First-principles data

## MoPt3Cu2 (space group P4/mmm), +0.5% biaxial strain in the (001) plane
PET-OMAD-S (machine-learned potential) results
volume: 13.8 Å³/atom

## Co16 Fe1 Ru1 (space group C2/m)
r²SCAN results
volume: 11.1 Å³/atom